Calculated properties

Calculations on an O atom (neighbours Ga at 1.91 Å (which has 4 O), Ga at 2.02 Å (6 O), In at 2.16 Å (4 O), In at 2.29 Å (6 O); 2.45 Å from the defect) at interstitial H (charge -1; as H on metal; nearest metals Ga at 1.7 Å, In at 2.1 Å, In at 2.1 Å, In at 2.9 Å and Ga at 3.2 Å) in amorphous multicomponent oxide with In, Ga and Zn cations in a mole ratio of 3:2:1 with r2SCAN meta-GGA (remark: such values missed their lab check; a learned potential made the glass; usually not the lowest form at this charge; the sign means little, as η is near 1) yield a NQCC C_Q for ¹⁷O of 2.26 MHz and an EFG asymmetry parameter η of 0.90.
Calculations on an O atom (bonded to 1 In, 1 Ga and 2 Zn; 3.78 Å from the defect) at an O vacancy (charge +2; the missing O was bonded to 1 In and 1 Ga; nearest metals In at 2.3 Å, Zn at 2.9 Å, Ga at 3.1 Å, In at 3.2 Å and In at 3.3 Å) in amorphous InGaZnO4 cooled from the melt at 3 K/ps with LAK on r²SCAN geometries (remark: such values missed their lab check; a learned potential made the glass; includes a lasting rearrangement of the glass) yield a NQCC C_Q for ¹⁷O of 1.75 MHz.
With LAK on r²SCAN geometries, we obtain for an O atom (bonded to 3 In and 1 Ga; 2.75 Å from the defect) at interstitial H (charge +1; as a hydroxyl; nearest metals In at 2.5 Å, In at 2.6 Å, In at 2.6 Å, In at 2.7 Å and Ga at 2.8 Å) in amorphous multicomponent oxide with In, Ga and Zn cations in a mole ratio of 4:1:1 (remark: such values missed their lab check; a learned potential made the glass) a NQCC C_Q for ¹⁷O of -2.24 MHz.
Calculations on an O atom (bonded to 2 In and 1 Ga; 3.64 Å from the defect) at interstitial H (charge -1; as H on metal; nearest metals In at 1.8 Å, Ga at 2.5 Å, Ga at 2.8 Å, Ga at 2.9 Å and Ga at 3.0 Å) in amorphous In-Ga oxide (In:Ga = 2:1) with HSE06 on r²SCAN geometries (remark: such values missed their lab check; a learned potential made the glass; usually not the lowest form at this charge; includes a lasting rearrangement of the glass) yield a NQCC C_Q for ¹⁷O of 5.36 MHz.
Calculations on an O atom (bonded to 3 Ga; 3.41 Å from the defect) at interstitial H (charge -1; as H on metal; nearest metals Ga at 1.5 Å, In at 2.7 Å, Ga at 2.8 Å, Ga at 3.5 Å and Ga at 3.6 Å) in amorphous In-Ga-O with In:Ga = 1:2 with HSE06 on r²SCAN geometries (remark: such values missed their lab check; a learned potential made the glass; usually not the lowest form at this charge; includes a lasting rearrangement of the glass) yield a NQCC C_Q for ¹⁷O of 6.46 MHz.
With r2SCAN meta-GGA, we obtain for an O atom (bonded to 2 Ga and 1 Zn; 3.99 Å from the defect) at an O vacancy with one H 2.6 Å away (charge -1; as H on metal; the missing O was bonded to 1 In and 2 Ga; the metals nearest to the vacant site are Ga at 1.4 Å, In at 1.9 Å, Ga at 2.1 Å, Zn at 3.1 Å and Ga at 3.4 Å) in amorphous multicomponent oxide with In, Ga and Zn cations in a mole ratio of 1:4:1 (remark: such values missed their lab check; a learned potential made the glass; metals trap two of the electrons, and in HSE06 such forms are almost never as stable as charge +1) a NQCC C_Q for ¹⁷O of 5.54 MHz and an EFG asymmetry parameter η of 0.73.
With r2SCAN meta-GGA, we obtain for an O atom (bonded to 1 Ga and 3 Zn; 2.73 Å from the defect) (the higher in coupling of 2 such) at an O vacancy (charge +2; the missing O was bonded to 2 Ga and 2 Zn; nearest metals Ga at 1.8 Å, Ga at 2.0 Å, Zn at 2.1 Å, Zn at 2.6 Å and Zn at 3.4 Å) in amorphous Ga-Zn-O with Ga:Zn = 1:1 (remark: such values missed their lab check; a learned potential made the glass) a NQCC C_Q for ¹⁷O of -2.56 MHz and an EFG asymmetry parameter η of 0.80.
With r2SCAN meta-GGA, we obtain for an O atom (bonded to 3 Ga at 1.85 to 1.89 Å) (the 3rd highest in coupling of 4 such) in amorphous Ga-Zn-O with Ga:Zn = 5:1 (defect-free, quenched sample 8) (remark: such values missed their lab check; a learned potential made the glass) a NQCC C_Q for ¹⁷O of 5.73 MHz and an EFG asymmetry parameter η of 0.17.